DFT results

formula & case & method & remark & result \\
\hline
Bi substituting for Ir in amorphous Ir$_{45}$Ta$_{55}$ & mean over sites & PBEsol on r2SCAN geometries & not checked against measurements; a learned potential made the glass; only 2 sites gave a value & substitution energy (against bulk Bi and bulk Ir) 2.83 eV \\
amorphous multicomponent oxide with In, Ga and Zn cations in a mole ratio of 2:1:3 & Ga atom (bonded to 4 O at 1.79 to 1.88 Å), defect-free, quenched sample 3 & r2SCAN with semicore states & such values missed their lab check; a learned potential made the glass & quadrupole coupling C_Q of ⁷¹Ga -13.5 MHz \\
amorphous multicomponent oxide with In, Ga and Zn cations in a mole ratio of 4:1:1 & O atom (bonded to 2 In and 1 Zn at 1.84 to 2.06 Å), defect-free, quenched sample 6 & r2SCAN with semicore states & such values missed their lab check; a learned potential made the glass & quadrupole coupling C_Q of ¹⁷O 5.47 MHz \\
diamond(110) that is otherwise H-covered & reaction C2H2(g) → C2H2* (addition to dangling bonds; one C atom bonds to the bare site) at a bare C atom, a neighbouring C bears H, 1.07 nm² cell & HSE06-D3(BJ)//r2SCAN+rVV10 & r2SCAN+rVV10 missed its lab check on barriers & activation barrier (from the adsorbed state) 0.56 eV; transition-state energy (relative to the separated reactants) 0.32 eV; reverse barrier 0.88 eV; overall barrier (largest rise from any state to a later one) 0.56 eV \\